Computed values

We ran HSE on a nanosheet of WTe$_{2}$ (double layer, interlayer rotation 180°, Te–Te eclipsed across the interface) and found that its theoretical lowest direct bandgap is 1.664 eV.
When a sheet of SnS2 is calculated with PBE+D3(BJ), the E$_{vac}$ − E$_{VBM}$ is 6.7 eV.
When MgZnSi$_{2}$N$_{4}$ (space group P3m1) (1/1 superlattice) is calculated with GGA-PBEsol, the volume is 11 Å^3/atom.
We ran GGA-PBEsol on Li$_{4}$Hf$_{2}$TaV (space group Pmm2) (1/1 superlattice) and found that its formation energy from the elements is 0.4 eV atom⁻¹.
When a sheet of GeBrI is calculated with LDA (remark: doubtful), the E$_{vac}$ − E$_{CBM}$ is 4.4 eV.
When a nanosheet of ScSbSeTe$_{2}$ (bilayer, parallel stacking, Se over Sc) is calculated with PBE+D3(BJ), the a is 4.085 angstrom, the ⟨d$_{NN}$⟩ is 2.846 angstrom, the thickness t measured between outermost atomic centres is 17.03 angstrom and the vertical separation of the two layer centers is 10.03 angstrom.
We ran PET-OMat-S (machine-learned potential) on In$_{2}$GaAlSb$_{2}$As$_{2}$ (space group Pm) (1/1 superlattice) and found that its incompressibility is 46 GPa.
We ran PBE+rVV10L+U on a sheet of MnBi2Te4 (two layers, turned 180°, Te over Te) and found that its E$_{vac}$ − E$_{VBM}$ is 4.8 eV.
We ran LDA on a nanosheet of Sb$_{2}$SeTe$_{2}$ (remark: doubtful: it includes the strain energy of another functional's geometry) and found that its formation energy from the elements is -0.1 eV atom⁻¹.
We ran vdW-DF-cx on NbWSe$_{4}$ (space group P$\bar{6}$m2) and found that its volume is 21 Å^3/atom.
We ran PBEsol+U on a sheet of NiClBr (two layers, turned 180°, Cl over Ni) and found that its magnetic moment per atom is 0.7 μB per atom.
We ran PET-OMat-S (machine-learned potential) on Re6GaIr (space group P4/nmm) (2 + 2 superlattice) and found that its formation energy from the elements is 0.1 eV atom⁻¹.